{"compound": "LiIr", "space_group": "No. 187", "method": "hybrid DFT (HSE06)", "remark": "doubtful: it includes the strain energy of another functional's geometry", "formation energy [eV per atom]": -0.23}
{"compound": "Mg3ZnO4", "space_group": "No. 25", "method": "MACE-MPA-0 (machine-learned potential)", "formation energy [eV per atom]": -2.47}
{"compound": "K5PS", "space_group": "No. 123", "method": "DFT (PBEsol)", "formation energy [eV per atom]": -0.55}
{"compound": "CuInSn", "space_group": "F-43m", "method": "DFT (PBEsol)", "formation energy [eV per atom]": -0.03}
{"compound": "Ta3Mo4", "space_group": "R3m", "method": "DFT (LDA)", "remark": "doubtful: it includes the strain energy of another functional's geometry", "formation energy [eV per atom]": -0.12}
{"compound": "KY2F7", "space_group": "Cmmm", "method": "r2SCAN+D3(BJ)-ATM", "remark": "doubtful: it includes the strain energy of another functional's geometry", "formation energy [eV per atom]": -4.20}
{"compound": "ScRhNiZn", "space_group": "F-43m", "method": "hybrid DFT (HSE06)", "formation energy [eV per atom]": -0.72}
{"compound": "Sc2AsSe", "space_group": "P63/mmc", "method": "hybrid DFT (HSE06)", "remark": "doubtful: it includes the strain energy of another functional's geometry", "formation energy [eV per atom]": -1.75}
{"compound": "Ti5HfSb2", "space_group": "No. 115", "method": "hybrid DFT (HSE06)", "formation energy [eV per atom]": -0.36}
{"compound": "Sr2Zn3CdGe2Si2", "space_group": "No. 5", "method": "SOGGA", "formation energy [eV per atom]": -0.34}
{"compound": "La2LuAlS6", "space_group": "No. 146", "method": "r2SCAN+SOC", "formation energy [eV per atom]": -2.11}
{"compound": "Al6PAs4Sb", "space_group": "Pmm2", "method": "PET-OMAD-S (machine-learned potential)", "formation energy [eV per atom]": -0.38}
{"compound": "CsInBiH", "space_group": "P3m1", "method": "RPA@r2SCAN", "formation energy [eV per atom]": -0.31}
{"compound": "MoCu2Al", "space_group": "No. 194", "method": "SevenNet-0 (machine-learned potential)", "formation energy [eV per atom]": 0.09}
{"compound": "Ba4Sr2Te5S", "space_group": "No. 8", "method": "PBEsol+D3(BJ)", "remark": "doubtful: it includes the strain energy of another functional's geometry", "formation energy [eV per atom]": -1.82}
{"compound": "Ag2CuPSe4", "space_group": "No. 82", "method": "r2SCAN+D3(BJ)", "formation energy [eV per atom]": -0.14}